Calculated properties

chalcopyrite ZnGeSb2 (101) [I-42d, #122] / r2SCAN+rVV10 (remark: may be polar) / surface energy σ 0.76 J/m2
NaBaNb2O6 (110) [Fm-3m, #225] / r2SCAN meta-GGA / surface energy σ 1.35 J/m2
NpTa3B4O16 [C222], (011) surface / r2SCAN meta-GGA / surface energy σ 0.79 J/m2
CaAl3 (01-18) [R-3m, #166] / r2SCAN meta-GGA / surface energy σ 0.93 J/m2
hollandite KV4O8 (100) / r2SCAN meta-GGA / surface energy σ 0.55 J/m2
CaNd3Sc4Te8 (10-10) [P-3m1, #164] / r2SCAN meta-GGA / surface energy σ 0.62 J/m2
NiHg (210) [Pm-3m, #221], treated as non-magnetic / r2SCAN meta-GGA / surface energy σ 0.96 J/m2
LaSn3 (10-11) [R-3m, #166] / DFT-LDA / surface energy σ 0.75 J/m2
InBi (112) [P4/mmm, #123] / DFT (PBEsol) (remark: perhaps lowered by a distortion) / surface energy σ 0.38 J/m2
NF3 (100) [I-43d, #220] / r2SCAN+rVV10 / surface energy σ 0.09 J/m2
TlI3 (10-11) [P-3c1, #165] / r2SCAN+rVV10 (remark: perhaps lowered by a distortion) / surface energy σ 0.26 J/m2
K5InSe4 (023) [P21/m, #11] / r2SCAN+rVV10 (remark: may be polar) / surface energy σ 0.35 J/m2
α-quartz SiO2 (10-11) / r2SCAN meta-GGA / surface energy σ 1.26 J/m2 [observed: surface energy = 0.41 J/m² (quartz, (10-11) face, 77 K)]
Zn3SbTe2 (01-12) [P3m1, #156] / r2SCAN+rVV10 / surface energy σ 0.44 J/m2
MgBeBN [P-3m1], (0001) surface / r2SCAN meta-GGA / surface energy σ 1.62 J/m2
PbTa2O6 (201) [Pnma, #62] / DFT (PBEsol) / surface energy σ 0.77 J/m2
CaSiTeO6 (10-12) [P-6c2, #188] / r2SCAN meta-GGA (remark: may be polar) / surface energy σ 1.21 J/m2
Ca2Mg2Zn15 [R-3m], (0001) surface / r2SCAN meta-GGA / surface energy σ 0.91 J/m2
Fe2CoNi (103) [Pmmm, #47] / r2SCAN meta-GGA / surface energy σ 2.33 J/m2
MnFeGe2 (010) [P21, #4] / r2SCAN meta-GGA / surface energy σ 0.99 J/m2
Cr4C3N [P-6m2], (21-30) surface, no spin / r2SCAN meta-GGA / surface energy σ 3.63 J/m2
LiSrCuSiS4 (010) [Pc, #7] / r2SCAN meta-GGA / surface energy σ 0.29 J/m2
ordered ZnI2.5Cl0.5 (10-1) [C2, #5] / r2SCAN meta-GGA / surface energy σ 0.14 J/m2
Ba2YO4 (102) [I4/mmm, #139] / r2SCAN meta-GGA / surface energy σ 0.35 J/m2